monoclinic Rb2SnMg2Te4 in C2/m; GGA-PBEsol; formation energy -0.8 eV atom⁻¹
tetragonal TaVW4Mo2 in P-4m2; r²SCAN; formation energy -0.1 eV atom⁻¹
rhombohedral Nb2AuC in R3m; r²SCAN; formation energy -0.5 eV atom⁻¹
Ba3CdSn2O8 in Pm; r2SCAN+D3(BJ) (remark: doubtful: it includes the strain energy of another functional's geometry); formation energy -2.3 eV atom⁻¹